First-principles data

wurtzite AlP [P6₃mc] by r²SCAN -> shear modulus G 50 GPa, Young's modulus 126 GPa
Ca3Ga2Si3O12 [Ia-3d] by r²SCAN -> splitting between the lowest and next conduction bands at the conduction band minimum 0.99 eV, smallest energy separation to the next band among states near the valence band maximum 0.00 eV, lowest hole effective mass in any crystal direction 7.41 m0, mh* along the heaviest direction 7.41 m0, depth of the highest opposite-spin valence state below the valence band maximum 0.00 eV, energy separation between the highest and second-highest valence bands at the VBM k-point 0.00 eV